Calculated properties

1. Zr3SiP (space group Cmcm): PBEsol E_f -1.0 eV/atom
2. Sc3Ru4Zn (space group R-3m): PET-OMat-S (machine-learned potential) E_f -0.3 eV/atom
3. ZrTiIr (space group Imma), +1% biaxial strain in the (001) plane, other dimensions held: r2SCAN DOS within ~0.2 eV of EF 0.714 states/eV per atom, energy difference ΔE with respect to the unstrained lattice 3.833 meV per atom, mean in-plane stress σ∥ (positive = tensile) 3.814 GPa
4. Na2VS2F (space group C2/m): PBEsol+SOC magnetic moment per atom 0.0 μB/atom
5. CdZn5S6 (space group R3), +1.5% uniaxial strain along [11-20]: PBEsol directional harmonic mean hole mass ⟨1/mh*⟩⁻¹ 0.428 m_0, energy difference ΔE with respect to the unstrained lattice 1.097 meV per atom, uniaxial tensile stress (negative in compression) 1.267 GPa
6. ordered Cd0.6Zn0.4Se0.8Te0.2 (space group R3m): PBEsol volume 27 A^3/atom
7. ScTa2Al4 (space group I4/mmm): PET-MAD-S 1.6 (machine-learned potential) lowest optical phonon frequency at Γ (imaginary shown as negative) 120.7 cm⁻¹
8. C2As2F12N2Te4 (space group P2_1/c), at 1 GPa: HSE06+D3 unit cell dimension a 6.556 angstrom, unit-cell edge length b 10.29 angstrom, unit-cell parameter c 12.85 angstrom, theoretical density 3.945 g/cm³, mean nearest-neighbour (NN) spacing 1.798 angstrom, shortest N nearest-neighbour distance 1.153 angstrom